First-principles data

Compound, Symmetry, Method, Density of electronic states g(E) within roughly 0.2 eV on either side of the Fermi level [states/eV per atom]
AlCu, P-1, DFT-r2SCAN, 0.209